First-principles data

HfPdCu (I4mm), (110) surface, 14.3 Å film | HSE06 (remark: doubtful: it includes the strain energy of another functional's geometry) | γ_surf 1.69 J m⁻²
cubic BaPo(110) (Fm3̄m), film 12.5 angstroms in thickness | r2SCAN+D4+SOC (remark: doubtful: it includes the strain energy of another functional's geometry) | γ_surf 0.58 J m⁻²
tetragonal NiCoScGe₂(100) (I4̄m2), film 7.6 angstroms in thickness | r2SCAN (remark: doubtful: it includes the strain energy of another functional's geometry) | γ_surf 1.84 J m⁻²
Ca3PdCu (P21/m), (010) surface, 8.3 Å film | optB88-vdW | γ_surf 0.97 J m⁻²
rhombohedral RuKO₃(101̄1) (R3̄m), film 17.9 angstroms in thickness | HSE06 (remark: doubtful: it includes the strain energy of another functional's geometry) | γ_surf 0.15 J m⁻²
NbNiAs (Pnma), (100) surface, 12.5 Å film | HSE06 (remark: doubtful: it includes the strain energy of another functional's geometry) | γ_surf 2.50 J m⁻²
trigonal Al₇Ag₂(112̄0) (P3̄1m), film 7.6 angstroms in thickness | EAM (force field) | γ_surf 1.06 J m⁻²
Fe2Co2PtNi (P-3m1), (10-10) surface, 10.5 Å film | HSEsol (remark: doubtful: it includes the strain energy of another functional's geometry) | γ_surf 2.27 J m⁻²